DFT results

Task: estimate the RPBE//rev-vdW-DF2 result for the reaction NH3* → NH2* + H* on Mo(110) precovered with 2.3 (Cp) per nm² (1.75 nm² cell).
Answer: activation barrier from the adsorbed reactant 0.76 eV and reverse activation barrier from the separately adsorbed products 1.61 eV

Task: estimate the ωB97M-V/SMD//B3LYP-D4 with no outer waters result for the aqueous half-reaction [Fe(OH)(H2O)5]²⁺ + H⁺ + e⁻ ⇌ [Fe(H2O)6]²⁺ (remark: this method missed its lab check; the method's mean absolute error on like measurements is 0.49 V).
Answer: standard reduction potential vs SHE 1.44 V